Q: What does DFT-HSE06 give for CuAs2F8 [C2/m]?
A: The theoretical minimum direct energy gap is 4.35 eV.